Simulation summary

1. cubic rocksalt (B1) AlN with 4.17% yttrium substitution on the cation sublattice, fully relaxed Al46Y2N48 supercell, one special quasi-random structure: r²SCAN+rVV10 ECN of Al 5.9, mean bond length around Al 2.031 Å, ECN of Y 6.0, mean bond length around Y 2.201 Å, ECN of N 5.9, mean bond length around N 2.035 Å
2. monoclinic (P21/c) HfO2 with Al on 6.25% of the cation sites and compensating vacancies on 1.56% of the O sites, clamped to the polar phase's (001) plane at +2% biaxial strain, in its own lowest orientation, one quasi-random Hf30Al2O63 cell: r²SCAN+rVV10 ECN of Al 5.1, mean bond length around Al 1.919 Å, ECN of Hf 6.5, mean bond length around Hf 2.117 Å, ECN of O 3.3, mean bond length around O 2.105 Å
3. monoclinic Hf0.5Zr0.5O2 (P21/c) alloyed with Al and Ta at 6.25% and 6.25% of the metal sites, respectively, coherent with the (001) plane of the polar phase at -2% biaxial strain, in its own most stable orientation, one SQS supercell (Hf14Zr14Al2Ta2O64): r²SCAN+rVV10 ECN of Al 5.4, mean bond length around Al 1.937 Å, ECN of Hf 6.6, mean bond length around Hf 2.110 Å, ECN of Zr 6.5, mean bond length around Zr 2.116 Å
4. Al-doped m-Hf0.5Zr0.5O2 (P21/c), 6.25 cat% Al, with 1.56% compensating O vacancies, coherent with the (111) plane of the polar phase at +1% biaxial strain, in its own most stable orientation, one SQS supercell (Hf15Zr15Al2O63): r²SCAN+rVV10 (remark: the monoclinic phase is strongly distorted) ECN of Al 5.1, mean bond length around Al 1.912 Å, ECN of Hf 6.2, mean bond length around Hf 2.114 Å, ECN of Zr 6.0, mean bond length around Zr 2.121 Å
5. Ga-substituted Al0.75Sc0.25N in the layered hexagonal phase, kept flat, with Ga at 33.3% cation-site occupancy, fully relaxed Al20Ga16Sc12N48 supercell, one special quasi-random structure: r²SCAN+rVV10 ECN of Al 4.4, mean bond length around Al 1.965 Å, ECN of Ga 4.3, mean bond length around Ga 1.998 Å, ECN of Sc 4.8, mean bond length around Sc 2.113 Å
6. rock-salt AlN co-doped with 25 at.% Zn and 12.5 at.% Ta (cation basis), fully relaxed Al30Zn12Ta6N48 supercell, one special quasi-random structure: r²SCAN+rVV10 ECN of Al 5.7, mean bond length around Al 2.044 Å, ECN of Ta 5.6, mean bond length around Ta 2.066 Å, ECN of Zn 5.7, mean bond length around Zn 2.150 Å
7. layered hexagonal (held flat) AlN with Gd on 16.7% of the cation sites, clamped to the wurtzite phase's (0001) plane at +2% biaxial strain, one quasi-random Al40Gd8N48 cell: r²SCAN+rVV10 ECN of Al 3.6, mean bond length around Al 1.880 Å, ECN of Gd 4.6, mean bond length around Gd 2.220 Å, ECN of N 3.3, mean bond length around N 1.895 Å
8. zb-AlN:Sc with Sc on 12.5% of cation sites, fully relaxed Al42Sc6N48 supercell, one special quasi-random structure: r²SCAN+rVV10 ECN of Al 4.0, mean bond length around Al 1.899 Å, ECN of Sc 4.0, mean bond length around Sc 2.056 Å, ECN of N 3.9, mean bond length around N 1.911 Å
9. Al-doped m-ZrO2 (P21/c), 6.25 cat% Al, with 1.56% compensating O vacancies, coherent with the (001) plane of the polar phase at 0% biaxial strain, in its own most stable orientation, one SQS supercell (Zr30Al2O63): r²SCAN+rVV10 ECN of Al 5.2, mean bond length around Al 1.924 Å, ECN of Zr 6.6, mean bond length around Zr 2.133 Å, ECN of O 3.3, mean bond length around O 2.119 Å
10. wurtzite AlN with Ca on 16.7% of the cation sites and Hf on 16.7% of the cation sites, (0001) film at +3% biaxial strain, one quasi-random Al32Ca8Hf8N48 cell: r²SCAN+rVV10 ECN of Al 3.8, mean bond length around Al 1.931 Å, ECN of Ca 4.3, mean bond length around Ca 2.316 Å, ECN of Hf 4.0, mean bond length around Hf 2.069 Å
11. 6.25 cat.% Al-doped tetragonal Hf0.5Zr0.5O2 (P42/nmc) with 1.56% compensating plus 1.56% uncompensated vacancies on the O sites, fully relaxed Hf15Zr15Al2O62 supercell, one special quasi-random structure: r²SCAN+rVV10 ECN of Al 4.0, mean bond length around Al 1.822 Å, ECN of Hf 6.4, mean bond length around Hf 2.123 Å, ECN of Zr 6.4, mean bond length around Zr 2.148 Å
12. Sc-substituted AlN in the layered hexagonal phase, kept flat, with Sc at 27.1% cation-site occupancy, in-plane cell vectors of the wurtzite phase's (0001) plane scaled by 0% biaxial strain, one special quasi-random Al35Sc13N48 cell: r²SCAN+rVV10 ECN of Al 3.6, mean bond length around Al 1.851 Å, ECN of Sc 4.3, mean bond length around Sc 2.034 Å, ECN of N 3.6, mean bond length around N 1.889 Å